Computed values

According to rev-vdW-DF2, Cs2GeSnBr2Cl4 (I4/mmm) has a volume of 34.1 Å³ per atom. At the MACE-MPA-0 (machine-learned potential) level, Co3Ni4Cu3 (P3m1) shows a volume of 11.2 Å³ per atom. At the MACE-MPA-0 (machine-learned potential) level, TiTaAlC (P6_3mc) shows a volume of 14.1 Å³ per atom. According to PET-OMat-S (machine-learned potential), PdNiSi4 (R-3m) (remark: doubtful: it relaxed to a cell whose proportions differ from the given one's by over 8%) has a volume of 14.8 Å³ per atom. At the DFT (PBEsol) level, Sn3Si5 (P3m1) shows a volume of 24.8 Å³ per atom. At the DFT (PBE) level, Hg3SSeTe (P3m1) shows a volume of 31.5 Å³ per atom. According to PBEsol+D3, Ga2NP (P-4m2) has a volume of 15.6 Å³ per atom. At the MACE-MPA-0+D3(BJ) (machine-learned potential) level, TiZrO4 (R-3m) shows a volume of 10.2 Å³ per atom.